DFT results

formula; symmetry; theory; small-sphere absorption in water over the 400–700 nm range [μm²/μm³]; small-sphere absorption in water over the 700–1350 nm range [μm²/μm³]
Zr2Te3; P21/m; r²SCAN+rVV10; 14; 8.2
GaNb2S4; Imm2; r2SCAN; 6.8; 3.1
MgPd3Sn3; R-3; r2SCAN; 15; 7.3
YSc8; I4/mmm; r2SCAN; 23; 7.3
Rh3PdSn4; Pm; r2SCAN; 16; 4.7
Sc4Ag3Au2; P-3m1; r2SCAN; 25; 5.9
BiSbTe2; P3m1; r²SCAN+rVV10; 7.5; 1.4
Ti7GaN2; Fm-3m; r2SCAN; 13; 5.2
V2CoRh3; Cmmm; r2SCAN; 7.5; 2.5
BaZnIn3; I4mm; r2SCAN; 13; 5.3
La6SbP2S3; C2/m; r²SCAN+rVV10; 10; 21
CaPt3Sn2; P6/mmm; r2SCAN; 22; 5.3